{"formula": "orthorhombic Cd₃Pb₂Sn₃S₈", "sg": "Pmm2, no. 25", "xc": "SCAN+rVV10", "remark": "doubtful: it includes the strain energy of another functional's geometry", "energy of mixing from Pb5Sn3S8 and Cd5Sn3S8 in the Pmm2 structure [meV/atom]": 31.48}
{"formula": "scheelite-type gadolinium vanadate(001)", "case": "d_slab = 8.5 Å", "xc": "BEEF-vdW", "remark": "doubtful: it includes the strain energy of another functional's geometry", "surface energy [J/m2]": 0.64}
{"formula": "tetragonal NbRu₅Si₄", "sg": "P4/mmm, no. 123", "xc": "hybrid DFT (HSE06)", "theoretical band gap [eV]": 0.00}
{"formula": "omega-phase titanium", "xc": "PBEsol+DMFT", "largest lasting moment of a d shell in the paramagnet [μB]": 0.151, "largest instantaneous moment of a d shell [μB]": 1.695}
{"formula": "hexagonal Y₅Ge₃", "sg": "P6₃/mcm, no. 193", "case": "gallium substitutional on germanium (GaGe), substituted fraction x = 1/12", "xc": "r²SCAN+SOC", "substitution energy [eV]": 0.80}
{"formula": "triclinic Bi₂Sb₄STe₈", "sg": "P1, no. 1", "case": "arsenic substitutional on bismuth (AsBi) (next to 2 S and 4 Te), substituted fraction x = 1/4", "xc": "revM06", "theoretical widest gap near the Fermi level [eV]": 1.893, "theoretical gap between filled and empty levels [eV]": 1.893}
{"formula": "Co7Ni2AgCu2", "sg": "Cm", "xc": "DFT-PBEsol", "density of states within about 0.4 eV of the Fermi level [states/eV per atom]": 1.205, "spin polarisation near the Fermi level [%]": -70.56, "largest spin moment on one atom [μB]": 1.702}
{"formula": "rhombohedral FeIr₂Pd(112̄0)", "sg": "R3m, no. 160", "case": "d_slab = 5.4 Å", "xc": "MACE-MPA-0 (machine-learned potential)", "surface energy [J/m2]": 2.41}